At the r2SCAN meta-GGA level, the recoil ejection of SiF(OH) from the surface of initially bare α-quartz SiO2(0001), closed by siloxane bridges, then modified (added HF: 3.5 per nm²) (kick along the outward normal to the group SiF(OH) as a whole, which has 2 Si-O bonds to the surface and whose Si lies 2.08 Å below the highest atom, 1.44 nm² cell at 0 K) shows a mean length of its Si-O bonds to the surface before the kick of 1.61 Å, an intra-group Si-O bond length in the unkicked structure of 1.61 Å, an intra-group Si-F bond length in the unkicked structure of 1.60 Å, an intra-group O-H bond length in the unkicked structure of 0.97 Å, a total Bader charge of the group before recoil of 1.61 e and a Bader charge on the kicked Si atom before the kick of 3.24 e.